Calculated properties

HSE predicts that the carbon–chlorine complex (C_Si–Cl_C) in 4H-carborundum (h site of C, k site of Si, net magnetization 0 μB in the +3 charge state and 1 μB in the +2 charge state, +2 charge state in a metastable structure) (remark: such values missed their lab check) has a PL FWHM (0 K, electron capture, initial charge +3) of 0.40 eV and a spectral width of the emission at T = 0 K (h⁺ capture, initial q = +2) of 0.44 eV. DD-r2SCAN gives the silicon–vacancy complex (Si_Al–V_N) in wurtzite aluminium nitride (total magnetic moment 1 μB for q = -1 and 0 μB for q = -2, metastable configuration at q = -1) (remark: one charge is never the lowest (negative U); such values missed their lab check) a spectral width of the emission at T = 0 K (h⁺ capture, initial q = -2) of 0.50 eV.